DFT results

LDA on r2SCAN+rVV10 geometries run on antipolar Pbca Hf0.5Zr0.5O2 (211) slab in vacuum (5 cation layers), indices for lattice parameters 10.0, 5.2 and 5.1 Å, cation planes alternately Hf and Zr, ε_biaxial = +1.5%, pristine surfaces (remark: not checked against measurements) finished: parent-crystal energy at the film's strain, referenced to the bulk monoclinic P21/c phase at zero strain = 65.3 meV per cation